Calculated properties

aqueous complexation reaction [CrF2(H2O)4]⁺ + F⁻ = [CrF3(H2O)3]⁰ + H2O by ωB97M-V/SMD//B3LYP-D4 with no outer waters (remark: this method missed its lab check; the method's mean absolute error on like measurements is 8.1 log units; a structure keeps a stray imaginary mode) => lg K for complex formation at 25 °C 17.2, standard reaction free energy ΔG° at 25 °C -98.3 kJ mol⁻¹